Computed values

linear response in r²SCAN gives the yttrium niobium carbide Y<sub>2</sub>NbC<sub>2</sub> (#164) (spin-orbit: if heavy) an electron-phonon coupling constant of 0.39.
HSEsol predicts that Ir<sub>2</sub>Si<sub>3</sub>Te (#4) has a formation energy from the elements of -0.51 eV atom⁻¹.